Calculated properties

Calculations on the reaction O-Y(C5H5)2* + O3 → O-Y(C5H5)(C5H5O3)* (oxidant's insertion; following O-H* + YCp3 → O-Y(C5H5)2* + CpH; the grafted Y is bonded to one O and one OH of the surface) on α-cristobalite SiO2(101) with 4.9 single silanols per nm² (1.63 nm² cell) with transition-state theory on HSE06-D3(BJ)//r2SCAN+rVV10 (remark: not checked against measurements; its electronic state is in doubt; one determinant describes ozone poorly) yield a log10 k (s⁻¹) for barrier crossing from the adsorbed state, 100 °C of 9.1, a log10 k (s⁻¹) for barrier crossing from the adsorbed state, 200 °C of 9.6, a log10 k (s⁻¹) for barrier crossing from the adsorbed state, 300 °C of 10.0 and a log10 k (s⁻¹) for barrier crossing from the adsorbed state, 400 °C of 10.3.